Calculated properties

1. (EtCp)Ir(CHD)/O₃/H₂ thermal ALD process for Ir on Ir(111), doses: 10 Pa for 2 s then 100 Pa for 10 s then 100 Pa for 10 s, with 5 s purges, chd: 1,3-cyclohexadiene: a mean-field microkinetic model on rev-vdW-DF2 (worse than guessing on published processes) (remark: this model missed its lab check; the model has no sink for the precursor's carbon, so any that stays limits growth; self-limited growth) net growth per cycle (GPC) of Ir at 300 °C 1.3 atoms/nm²